Formula; Symmetry; System; Functional; off-center displacement of Te [Å]
ZB InP; -; substitutional tellurium on the phosphorus site (Te_{P}), defect charge of +1; DFT (r2SCAN); 0.00
3C-SiC; F-43m, no. 216; substitutional tellurium on the carbon site (Te_{C}), charge state +1, 1 unpaired electron; DFT (r2SCAN); 0.00